Calculated properties

Calculations on MoSi2-type Ni2Ta with DFT (PBE) yield a magnetic moment per atom of 0.00 μB/atom.

Calculations on monoclinic Bi2MgBa5Sb2 in Cm with hybrid DFT (HSE06) yield a magnetic moment per atom of 0.00 μB/atom.

Calculations on cubic HfAlLaBaO6 in F-43m with DFT (r2SCAN) yield a magnetic moment per atom of 0.00 μB/atom.

Calculations on trigonal Bi2YLi2K in P-3m1 with DFT (r2SCAN) yield a magnetic moment per atom of 0.00 μB/atom.

Calculations on hexagonal PbCd3Na2 in P63/mmc with DFT (r2SCAN) yield a magnetic moment per atom of 0.00 μB/atom.

With r2SCAN+U, we obtain for tetragonal Pd2CoF6 in P42/mnm a magnetic moment per atom of 0.00 μB/atom.

Calculations on cubic AgBa2NaH6 in Fm-3m with DFT (r2SCAN) yield a magnetic moment per atom of 0.00 μB/atom.

With DFT (r2SCAN), we obtain for Na2InSb in Fm-3m a magnetic moment per atom of 0.00 μB/atom.

Calculations on cubic BiPbCa6O2 in Fm-3m with DFT (r2SCAN) yield a magnetic moment per atom of 0.00 μB/atom.

With r2SCAN+U, we obtain for cubic ThNi2BaO6 in Fm-3m a magnetic moment per atom of 0.20 μB/atom.

With DFT (r2SCAN), we obtain for cubic GaNbRh2 in Fm-3m a magnetic moment per atom of 0.28 μB/atom.

Calculations on triclinic CaF2·5H2O in P1 with DFT (r2SCAN) yield a magnetic moment per atom of 0.00 μB/atom.